With HSE06, we obtain for a substitutional magnesium impurity complexed with a substitutional aluminum impurity ($\mathrm{Mg_{C}}$–$\mathrm{Al_{C}}$) in cubic diamond (C) (net charge 0, electron spin 1/2, roughly Cs local symmetry) a N↑ − N↓ summed over all Al atoms of 0.04 electrons, a N↑ − N↓ summed over all C atoms of 0.96 electrons and a N↑ − N↓ summed over all Mg atoms of 0.01 electrons.
With HSE06, we obtain for a titanium-on-aluminum substitution complexed with an oxygen-on-nitrogen substitution ($\mathrm{Ti_{Al}}$–$\mathrm{O_{N}}$) in wurtzite AlN (net charge +1, electron spin 1/2, roughly Cs local symmetry) a N↑ − N↓ summed over all Al atoms of 0.04 electrons, a N↑ − N↓ summed over all N atoms of 0.04 electrons, a N↑ − N↓ summed over all O atoms of 0.03 electrons and a N↑ − N↓ summed over all Ti atoms of 0.89 electrons.
With DD-PBE0 on HSE06 geometries, we obtain for Ga on Al's site next to Mg on Al's site in θ-Al2O3 (space group C2/m) (charge 0, spin 1/2, on the Al site with 4 O at a mean 1.77 Å and the Al site with 6 O at a mean 1.93 Å, about C1 symmetry) (remark: HSE06, which gave the structure, may spread the hole too far) a N↑ − N↓ summed over all Al atoms of -0.01 electrons, a N↑ − N↓ summed over all Ga atoms of 0.00 electrons, a N↑ − N↓ summed over all Mg atoms of 0.00 electrons and a N↑ − N↓ summed over all O atoms of 1.02 electrons.
Calculations on a titanium-on-hafnium substitution complexed with an aluminum-on-zirconium substitution ($\mathrm{Ti_{Hf}}$–$\mathrm{Al_{Zr}}$) in HfO$_{4}$Zr (space group Pc) (polar o-phase, (001) planes stacked Hf/Zr/Hf/Zr, q = 0, spin state S = 1/2, local symmetry ~C1) with PBEsol on HSE06 geometries (remark: a lower, rearranged state exists) yield a N↑ − N↓ summed over all Al atoms of -0.01 electrons, a N↑ − N↓ summed over all Hf atoms of -0.01 electrons, a N↑ − N↓ summed over all O atoms of 1.03 electrons, a N↑ − N↓ summed over all Ti atoms of 0.00 electrons and a N↑ − N↓ summed over all Zr atoms of -0.01 electrons.